First-principles data

Within DFT-r2SCAN, an In atom (bonded to 5 O; 3.32 Å from the defect) at an O vacancy (charge 0; the missing O was bonded to 2 Ga and 1 Zn; nearest metals Ga at 1.4 Å, Ga at 1.6 Å, Zn at 2.2 Å, Ga at 3.3 Å and In at 3.3 Å) in low-density a-InGaZnO<sub>4</sub> model with ρ = 5.24 g·cm⁻³ (remark: not checked against measurements; a learned potential made the glass; with the core hole its sign may differ) is found to have an initial-state In 1s binding-energy shift (relative to its element's mean in the defect-free film) of -0.04 eV and an initial-state In 1s binding-energy shift (relative to the same atom without the defect) of 0.08 eV.